Calculated properties

According to r²SCAN+U, a neutral calcium vacancy (V_Ca) in Ca2 Cr1 Mn1 O6 in P-1 (site 2i at 0.01 0.54 0.25, Ca-rich) has a change in total magnetic moment of -2 μB.
At the DFT (r2SCAN) level, a neutral tungsten vacancy (V_W) in zinc tungstate in P2/c (W-rich) shows a change in total magnetic moment of 0.0 μB.